Computed values

rev-vdW-DF2 gives atomic I adsorbed on Si-terminated C54-TiSi2(111) precovered with 3.9 (Cp) per nm² (supercell area of 1.82 nm²) (remark: the surface itself rearranges; the layer has a lower arrangement that the search missed) a shortest bond from adsorbate I to surface Si of 2.69 Å and a shortest bond from adsorbate I to surface Ti of 2.80 Å.
rev-vdW-DF2 predicts that I adatom added to Ni/Si-terminated NiSi(111) precovered with I at 5.2 nm⁻² (supercell area of 1.16 nm²) (remark: the layer rearranges into a higher form than its reference, and a lower one may exist) has a shortest bond from adsorbate I to surface Si of 2.52 Å.
rev-vdW-DF2 gives the I adatom on CO-precovered, Si-terminated NiSi<sub>2</sub>(111) (7.8 CO per nm²) (supercell area of 1.15 nm²) (remark: an adsorbed state may be short-lived; the layer has a lower arrangement that the search missed; the layer is metastable) a shortest bond from adsorbate I to surface Si of 2.53 Å.